{"formula": "CaSnO₃", "sg": "No. 62", "expt.": "density 5.572 g/cm³ (perovskite type, X-ray cell volume)", "xc": "r2SCAN+rVV10", "density [g/cm³]": 5.60, "energy above competing phases [meV/atom]": -31, "cohesive energy [eV/atom]": 5.42}